{"compound": "a-GaZnO (Ga:Zn = 5:1)", "system": "nearest metal to an H on metal at interstitial H (charge -1)", "method": "HSE06 ΔSCF on r²SCAN geometries", "remark": "not checked against measurements; a learned potential made the glass; some sites include a lasting rearrangement of the glass; most sites probably have a lower form", "scatter (1σ) of the core-level Ga 2p binding-energy shift (over 26 sites where that is Ga) [eV]": 0.30, "scatter (1σ) of the core-level Zn 2p binding-energy shift (over 6 sites where that is Zn) [eV]": 0.34}
{"compound": "interstitial Si near the interface of HfO2/SiO2 on Si(001)", "system": "2.2 Å into the amorphous SiO2 from interface 2, the first interface of SiO2 with HfO2, bonded to 4 O at charge +2, bonded to 2 O at charge 0, Fermi level at the VBM of Si, against Si", "method": "DFT (r2SCAN)", "remark": "one site in one model; includes a wider rearrangement of the stack; the defect moves or rebonds away from this site; not converged with the cell's size; its depth differs with its charge; not checked against measurements", "formation energy (charge +2) [eV]": 1.16}
{"compound": "the reaction CF3C(O)2CHC(CF3)O* + O* → CF3C(O)2CC(CF3)O* + OH* on Ir(100)", "method": "rev-vdW-DF2", "remark": "this method missed its lab check", "activation barrier from the separately adsorbed reactants [eV]": 1.07}
{"compound": "shorted metal-ferroelectric-metal structure of Pca2_1 ZrO2(111) with Ru(0001) as top and bottom electrodes", "system": "6 cation planes thick, hcp Ru strained to fit the film, abrupt single-domain model, polarization counted from cubic fluorite, with 1 O added for each outermost cation at its top interface, at the bottom electrode", "method": "PBEsol on r²SCAN+rVV10 geometries", "remark": "the same calculation in r2SCAN+rVV10 missed its lab check; includes any change in the interface's bonding", "change in the electron barrier on polarization switching (pointing away from the electrode minus toward it) [eV]": -0.28}